DFT results

Crystal, Space group, Method, Average DOS within approximately ±0.2 eV of the Fermi level [states/eV per atom], Spin polarisation near the Fermi level [%], Largest on-site spin moment [μ_B]
In₃Cu₂TiZr₂, Amm2, optB86b-vdW, 0.780, -12.85, 0.289